Computed values

the reaction SiH2F* → SiH2* + F* on Si-terminated Mo3Si(110)
functional: r2SCAN+rVV10//rev-vdW-DF2
remark: the same calculation in rev-vdW-DF2 missed its lab check
activation barrier relative to the adsorbed reactant: 0.36 eV

the reaction MoOBr4* → MoBr4* + O* on Mo(321)
functional: RPBE//rev-vdW-DF2
remark: only an estimate, as no saddle converged; further bonds break past the saddle
activation barrier relative to the adsorbed reactant: 0.13 eV
apparent activation energy relative to the gas-phase reactant: -4.32 eV

elementary step CCHC* → CCC* + H* on the Si-terminated (210) surface of TiSi (cell with b < c < a)
functional: rev-vdW-DF2
remark: this method missed its lab check
activation barrier relative to the adsorbed reactant: 1.59 eV

CH3C(O)O(a) → CH2C(O)O(a) + H(a) on the Ni(111) facet
functional: optB88-vdW//rev-vdW-DF2
remark: the same calculation in rev-vdW-DF2 missed its lab check
activation barrier relative to the adsorbed reactant: 1.32 eV

reaction Zn(C2H5)(acac)* → Zn(acac)* + C2H5* on Cu(111), acac: acetylacetonate
functional: RPBE//rev-vdW-DF2
remark: the reactant is unbound in this method, so this means little; the top lies below the separated reactants or products
activation barrier relative to the adsorbed reactant: -0.05 eV

the reaction MoO(NH2)Cl2* → MoO(HCl)(NH)Cl* on Mo/N-terminated β-Mo2N(001)
functional: r2SCAN+rVV10//rev-vdW-DF2
remark: the same calculation in rev-vdW-DF2 missed its lab check
activation barrier relative to the adsorbed reactant: 2.95 eV

the reaction CH3C(CH)C(CH3)CHO* → CH3C(C)C(CH3)CHO* + H* on Ru(10-15)
functional: rev-vdW-DF2
remark: this method missed its lab check
activation barrier relative to the adsorbed reactant: 0.12 eV

dissociation of adsorbed SiH2N(C(CH3)(NCH(CH3)2))(CH(CH3)2) into adsorbed iPr-amd and adsorbed SiH2 on Co/Si-terminated CoSi(100), iPr-amd: N,N'-diisopropylacetamidinate
functional: rev-vdW-DF2
remark: this method missed its lab check
activation barrier relative to the adsorbed reactant: 0.19 eV